Simulation summary

Sc3In2Al2N7 (No. 160)
functional: hybrid DFT (HSE06)
calculated widest band gap in the vicinity of the Fermi level: 2.031 eV
calculated energy gap between occupied and unoccupied states: 2.031 eV

wolframite-type InVO4, iron substituting for vanadium (Fe_V), 1 in 4
functional: TASK
calculated widest band gap in the vicinity of the Fermi level: 1.428 eV
calculated energy gap between occupied and unoccupied states: 1.428 eV

La3GaO (No. 12), (110)-oriented surface, 12.4 Å film
functional: r2SCAN+D3(BJ)-ATM
work function φ: 2.4 eV

Ta5MoN6 (P31m), neutral N vacancy (next to 5 Ta), 36-atom cell, from the pure elements
functional: DFT (PBEsol)
formation enthalpy: 3.2 eV

akimotoite (MgSiO3), hydrogen substituting for oxygen (H_O), 1 in 42
functional: DSH
calculated widest band gap in the vicinity of the Fermi level: 4.995 eV
calculated energy gap between occupied and unoccupied states: 4.040 eV
total spin magnetic moment of the cell: 1 Bohr magnetons
maximum local spin moment: 0.171 Bohr magnetons
expt.: undoped MgSiO3 (enstatite, Pbca): band gap 8.8 eV (300 K, normal-incidence specular reflectance)

ordered PtS1.5Se0.5 (No. 6), neutral sulfur monovacancy (V_S) (site 2 of 3), 24-atom cell, from the pure elements
functional: DFT (LDA)
remark: doubtful: it includes the strain energy of another functional's geometry
formation enthalpy: 2.7 eV

Th2S2SeH2, cerium substituting for thorium (Ce_Th) in a sheet, 25% Ce
functional: DFT (r2SCAN)
remark: doubtful
electron affinity χ: 6.2 eV

Tl2Pt2O7 (Fd-3m)
functional: DD-RSH-CAM
calculated widest band gap in the vicinity of the Fermi level: 2.232 eV
calculated energy gap between occupied and unoccupied states: 2.232 eV

SnGe2Se2Te (P3m1)
functional: PET-MAD-S 1.6 (machine-learned potential)
C44: 29.21 GPa
Voigt-Reuss-Hill Poisson ratio ν_VRH: 0.222

MnSn2 (I4/mcm), Y substituting for Sn, 1 in 16
functional: mBEEF
DOS near EF (about ±0.4 eV): 0.616 states/eV per atom
spin polarization ratio near the Fermi energy: -32.80 %
total spin magnetic moment of the cell: 27.95 Bohr magnetons
maximum local spin moment: 3.757 Bohr magnetons

Sc2Zr2N3 (No. 12)
functional: DFT (r2SCAN)
separation of the closest pair of atoms: 2.195 Å

AuAg2Sn4 (No. 12), (001)-oriented surface, 16.6 Å film
functional: MS-PBEl
work function φ: 4.0 eV